We ran derived from Berry phases for the Born charges (r²SCAN+U) on Fe2WO6 in Pbcn and found that its largest principal value of Z*(W) is 8.82 e.